Computed values

With HSE06 hybrid DFT, we obtain for Li2MgSiTe4 [I-42m] a computed band gap Eg of 2.29 eV. Calculations on Ca3Mn3O8Sn [R-3m] with HSE06 hybrid DFT yield a net magnetic moment μ of 0.00 μB/atom. With r2SCAN meta-GGA, we obtain for Fe2IrOs [Fm-3m] a formation enthalpy of -0.03 eV/atom. Calculations on BaCa3Li6N8P2 [P-3m1] with r2SCAN meta-GGA yield an incompressibility of 76 GPa. With r²SCANh, we obtain for Ca8In2O11 [Cmcm] a computed band gap Eg of 4.14 eV. Calculations on the (301) surface of Rh5Si4 [P21/m] with r2SCAN meta-GGA yield a γ_surf of 1.92 J/m². Calculations on GaIn3Pd3Rh [P4/nmm] with r2SCAN meta-GGA yield a mass density of 10.55 g/cm^3, a ΔE vs. competing phases of 64 meV atom⁻¹, a cohesion energy of 4.02 eV/atom and a N(EF) of 0.43 per eV per atom. With r²SCAN+U, we obtain for a neutral Si vacancy in Na2Ca6Mn8H3Si15BO45 [P1] a change in net spin moment caused by a single vacancy of 2 Bohr magnetons. With r2SCAN meta-GGA, we obtain for FeMnO4Y [P2/m] a formation enthalpy of -2.55 eV/atom. With r2SCAN meta-GGA, we obtain for the (310) surface plane of manganese disilicide (MnSi2) [Cmce] a workfunction of 4.49 eV. With r2SCAN meta-GGA, we obtain for BeLi2O2 [I-42d] an atomic volume of 7.7 A^3/atom. Calculations on a neutral sulfur vacancy defect in As2Ca9S6 [P-31m] (S-rich) with r2SCAN meta-GGA yield a formation energy E_f of 5.07 eV.